Simulation summary

monoclinic Li₄Ni₃Co₃Sn₂O₁₆ (Cm); r2SCAN+U; number of electrons in occupied 3d states per Ni atom 8.0; band center ε_3d − E_VBM of occupied Ni states -3.76 eV; number of electrons in occupied 3d states per Co atom 7.1; band center ε_3d − E_VBM of occupied Co states -2.76 eV; number of electrons in occupied 5s states per Sn atom 0.6; band center ε_5s − E_VBM of occupied Sn states -6.88 eV
GaAlVF6 (P312); r2SCAN+U; mean atomic volume 14.7 Å³ per atom
monoclinic erbium nickelate; r2SCAN+U; depth of the other spin channel's band edge below the valence band maximum 0.78 eV; absolute difference between majority- and minority-spin CBM energies 1.31 eV
BaSr2Y6O12 (P-6); r²SCAN; modulus of elasticity in shear 65.2 GPa; Young's modulus (Y) 166 GPa; Poisson ratio (ν) 0.27; density ρ 5.47 g/cm^3; bulk modulus (K) 120 GPa; universal anisotropy 0.14